First-principles data

TiSnTe4 in I-4, no. 82, Se substitutional on Te (Se_Te), 1 in 32
functional: rev-vdW-DF2
substitution energy E_sub: -0.46 eV

Mg2Y3Al in P-3m1, no. 164, Cd substitutional on Mg (Cd_Mg), 1 in 12
functional: PBEsol
substitution energy E_sub: -0.55 eV

Sr3Au4Cu2 in C2/m, Ag substituting for Cu, 1 in 6
functional: HSE06
substitution energy E_sub: -0.10 eV

Ba2Pt3ZnSi4 in C222, no. 21, La substitutional on Ba (La_Ba), 1 in 6
functional: PBEsol
substitution energy E_sub: -1.44 eV

K3HfTa2O9 in P-3m1, Sb substituting for Ta, 1 in 6
functional: r2SCAN+D3(BJ)-ATM+SOC
remark: doubtful: it includes the strain energy of another functional's geometry
substitution energy E_sub: 5.64 eV

pyrite-type MgO2, Pd substitutional on Mg (Pd_Mg), 1 in 16
functional: r2SCAN
substitution energy E_sub: 5.85 eV

BaTiS4 in C2/c, Nb substituting for Ti, 1 in 8
functional: PBEsol
substitution energy E_sub: 1.38 eV

Cd2HgSeTe2 in C2, no. 5, P substitutional on Te (P_Te), 1 in 8
functional: optPBE-vdW
remark: doubtful: it includes the strain energy of another functional's geometry
substitution energy E_sub: 1.33 eV

Ba3Sn2O7 in I4/mmm, Fe substituting for Sn, 1 in 4
functional: AM05
remark: doubtful: it includes the strain energy of another functional's geometry
substitution energy E_sub: 1.42 eV

TaW2Mo3 in P4/mmm, Sn substituting for Ta, 1 in 4
functional: PET-MAD-S 1.6 (machine-learned potential)
substitution energy E_sub: 1.05 eV

In2AlPSb2 in I-4m2, no. 119, Pb substitutional on Al (Pb_Al), 1 in 5
functional: PBEsol
remark: doubtful
substitution energy E_sub: 1.02 eV

Sc2S2Se in Immm, no. 71, Y substitutional on Sc (Y_Sc), 1 in 18
functional: LDA
remark: doubtful: it includes the strain energy of another functional's geometry
substitution energy E_sub: -0.14 eV

CaTl2O4 in Cmcm, no. 63, Cd substitutional on Ca (Cd_Ca), 1 in 6
functional: MACE-MPA-0 (machine-learned potential)
substitution energy E_sub: 4.28 eV

Ca2Ru2O7 in I41/amd, no. 141, Se substitutional on Ru (Se_Ru), 1 in 8
functional: SevenNet-0 (machine-learned potential)
substitution energy E_sub: 1.13 eV

LiNbO3-type ZnGeO3 in R3c, no. 161, Nb substitutional on Ge (Nb_Ge), 1 in 8
functional: r2SCAN
substitution energy E_sub: -2.20 eV

YScN2 in P2/m, O substituting for N (site 2 of 4), 1 in 12
functional: HSE06
substitution energy E_sub: -3.05 eV

Ca4Hf4O11 in Pm, Y substituting for Hf (6-fold site), 1 in 8
functional: r2SCAN
remark: doubtful: two programs disagree under PBEsol
substitution energy E_sub: -0.20 eV

Ba2TiRuO6 in P4/mmm, no. 123, P substitutional on O (P_O) (next to 2 Ru), 1 in 18
functional: SevenNet-l3i5 (machine-learned potential)
substitution energy E_sub: 4.32 eV

Zr3Cu4Si4 in C2/m, no. 12, Hf substitutional on Zr (Hf_Zr) (12-fold site), 1 in 9
functional: PET-OMat-S (machine-learned potential)
substitution energy E_sub: 0.22 eV

Ti3IrO in Cmcm, no. 63, Mn substitutional on Ir (Mn_Ir), 1 in 6
functional: HSE06
substitution energy E_sub: 3.11 eV

MnFe4Al3 in P4/mmm, no. 123, Cd substitutional on Al (Cd_Al) (8-fold site), 1 in 12
functional: MACE-MPA-0 (machine-learned potential)
substitution energy E_sub: 2.37 eV

Y4Zr3O12 in P-1, no. 2, S substitutional on O (S_O) (site 1 of 6), 1 in 24
functional: HSE06
substitution energy E_sub: 3.52 eV

Ag2HgGeS4 in I-42m, no. 121, Se substitutional on S (Se_S), 1 in 16
functional: SevenNet-0 (machine-learned potential)
substitution energy E_sub: 0.03 eV

Ti4InN in P21/m, no. 11, Pb substitutional on In (Pb_In), 1 in 4
functional: PBEsol
substitution energy E_sub: 0.52 eV

Au6Sn2Bi in C2/c, no. 15, Mn substitutional on Bi (Mn_Bi), 1 in 4
functional: r2SCAN+rVV10
substitution energy E_sub: -0.52 eV

Sr8RhAu2 in C2/m, Ag substituting for Au, 1 in 6
functional: r2SCAN
substitution energy E_sub: 1.25 eV

YScZn6 in P4/mmm, Hg substituting for Zn (next to 8 Zn), 1 in 24
functional: PET-MAD-S 1.6 (machine-learned potential)
substitution energy E_sub: 0.27 eV

In2SnTeO8 in Cmmm, no. 65, Sb substitutional on Sn (Sb_Sn), 1 in 4
functional: PET-OMat-S (machine-learned potential)
substitution energy E_sub: 0.57 eV

NiZrGeAs in P4/nmm, Pt substituting for Ni, 1 in 8
functional: PBEsol
substitution energy E_sub: 0.48 eV

NaLiBa2H6 in P4/mmm, no. 123, Ca substitutional on Na (Ca_Na), 1 in 4
functional: r2SCAN
substitution energy E_sub: 0.30 eV

Ba2LaRuO6 in R-3, no. 148, Y substitutional on La (Y_La), 1 in 4
functional: r2SCAN
remark: not the ground state
substitution energy E_sub: -0.76 eV

Ir3Co4Ag in P2/m, Fe substituting for Co (site 1 of 3), 1 in 16
functional: r2SCAN
substitution energy E_sub: -0.37 eV